MACE-MPA-0 (machine-learned potential) gives W2RhC [P63/mmc, No. 194] an E_form of -0.1 eV atom⁻¹.
revTPSS gives SiGe [P63mc, No. 186] (+1% biaxial (10-10) strain at constant perpendicular cell length) a strain-induced change in total energy of 2.622 meV per atom and an average in-plane stress (σxx + σyy)/2 (tensile > 0) of 1.938 GPa.
HSE06 gives KAuCl2 [C2/m, No. 12] a calculated band-gap energy of 5.0 eV.
PBEsol+DMFT gives TaTi3C2 [P-3m1, No. 164] a long-time d-shell moment in the paramagnet (maximum over sites) of 0.135 μ_B, a max. d-shell μ_inst of 1.548 μ_B and an effective mass enhancement of 1.098.